| Crystal | Symmetry | System | Theory | Remark | Result |
|---|---|---|---|---|---|
| CoAuF$_6$ | P$\bar{1}$, no. 2 | atomically thin sheet, layer count 2 | rMS-RPBEl | - | net magnetic moment 0.50 μB/atom |
| Pt$_2$USi$_2$ | Fmmm, no. 69 | $\mathrm{Nb_{U}}$ center, 1/6 substitution | PBEsol+D3(BJ)-ATM | doubtful: it includes the strain energy of another functional's geometry | substitution energy 1.02 eV |
| Al$_4$Cu$_5$ | I4/mmm, no. 139 | - | PET-MAD-S 1.6 (machine-learned potential) | - | shear modulus (Hill average) 40.95 GPa; Young's modulus (Hill average) 109.4 GPa; elastic constant C11 153.5 GPa; elastic constant C12 83.52 GPa; elastic constant C13 91.48 GPa; elastic constant C33 159.8 GPa |
| HfPd9Zn2 | P4/mmm | Cu substituting for Pd (site 3 of 4), 1 in 18 | r²SCAN | - | lattice constant a 3.959 Å; lattice constant c 11.37 Å; mean distance from the doped site to its 12 nearest neighbours 2.708 Å; change in volume per atom -0.929 % |
| Al$_3$Co$_4$Ge | Pmmm, no. 47 | - | r²SCAN | - | density of states within about 0.4 eV of the Fermi level 0.388 states/eV per atom; spin polarisation near the Fermi level 44.37 %; largest spin moment on one atom 0.656 μB |
| Y$_6$AsBi$_3$Sb$_2$ | C2, no. 5 | - | HSE06 | - | density of states within about 0.4 eV of the Fermi level 0.106 states/eV per atom |
| Al$_2$ZnPtY | I4mm, no. 107 | $\mathrm{H_{i}}^{×}$ center, 25-atom host supercell | r²SCAN | - | density of states within about 0.4 eV of the Fermi level 0.432 states/eV per atom |
| AlCo$_2$Zr | Fm$\bar{3}$m, no. 225 | (110) surface, 6.4 Å thick | HSE12s | doubtful | density of states within about 0.2 eV of the Fermi level 0.419 states/eV per atom |